{"compound": "SrPdCu4", "space_group": "P-6m2", "method": "PBEsol", "energy of formation [eV/atom]": -0.18}